crystal	space group	system	theory	average volume per atom [A^3/atom]
SrZnCdF₆	P312, trigonal	under biaxial strain of +2% in the (0001) plane	r²SCAN	15.4
titanium phosphide	R3m, rhombohedral	-	r²SCAN	15.5